Computed values

Sn₂SeS₃ (#164) / r2SCAN+rVV10 / mean atomic volume: 23.9 Å3/atom
CaCO, (100) film, about 9 Å thick / PBEsol / lattice constant a: 3.616 Å / cell length b: 6.054 Å / mean NN distance: 1.645 Å / z_max − z_min of the atomic positions: 7.540 Å
BiCdS₂Br(010) surface (#12), 6.0 Å thin film / LDA / ionization potential (IP): 5.76 eV
zinc-blende indium monophosphide(110) surface (#216), 10.4 Å thin film / WC / electron affinity (EA): 4.20 eV; vs experimental value: electron affinity 4.38 eV (single crystal, (110) face, photoelectric threshold minus gap)
GeMg₂Se₃(112̄0) surface (#164), 7.9 Å thin film / PBE / electron affinity (EA): 3.64 eV
AlGaN₂(100) surface (#31), 9.4 Å thin film / PBE / electron affinity (EA): 3.38 eV
NiS (nickel sulphide) (#225) / PET-OMat-S (machine-learned potential) / ΔHf: -0.20 eV per atom; vs experimental value: NiS (α): formation enthalpy -82 kJ/mol
Mn₃Ca₂O₈ (#12) / TPSS / net magnetic moment μ: 0.69 Bohr magnetons per atom
Sn4S7Se (P1), Br substituting for S (site 4 of 7), 1 in 14 / PBE+D3(BJ) / theoretical widest band gap in the vicinity of the Fermi level: 0.847 eV / theoretical E_LUMO − E_HOMO: 0.000 eV
PdSe2 (Pa-3), (100) surface, 12.4 Å film / PBE / DOS near EF (about ±0.2 eV): 0.459 states/eV per atom
AlZr (#123) / PBE / ρλ product along [001]: 13.02 10⁻¹⁶ Ω m²
PdNiGe2 (Pmn21), (100) surface, 5.3 Å film / PBE / electron work function: 4.35 eV